First-principles data

- clean TiN(100), reaction Ti(OiPr)4 → Ti(OiPr)3* + OiPr* (dissociative adsorption), 1.16 nm² simulation cell: rev-vdW-DF2//r2SCAN+rVV10 (remark: r2SCAN+rVV10 missed its lab check on barriers; a structure isn't fully relaxed; crowded by its periodic images) activation energy from the adsorbed state 1.64 eV, saddle-point energy relative to the separated reactants -2.15 eV, activation energy for the back reaction 0.49 eV, overall energy barrier (largest rise from any state to a later one) 1.64 eV
- Ge(100)-(2×1), with one H on each dimer atom, band of the C-C stretch of CH3 bonded to C (mixed with the rock of CH3 bonded to C; one mode per cell) at the reacting site after the step Ge-H* + Hf(NEtMe)4 → Ge-NEtMe* + HfH(NEtMe)3, 1.3 nm² cell: GGA-PBEsol (remark: not checked against measurements; the product may have lower forms) surface-normal component of the infrared intensity per cell 0.0 km/mol